N vacancy near the interface of Al$_{0.5}$Ga$_{0.5}$N strained in-plane to the GaN(0001) lattice, 0.9 Å deep in GaN from interface 2, the N-polar (000$\bar{1}$) face of GaN in contact with Al$_{0.5}$Ga$_{0.5}$N, coordinated by 1 Al and 3 Ga by HSE (remark: one site in one model; this method missed its lab check) => transition level above valence band of Al0.5Ga0.5N (+1/0) 3.52 eV, transition level below conduction band of Al0.5Ga0.5N (+1/0) 0.62 eV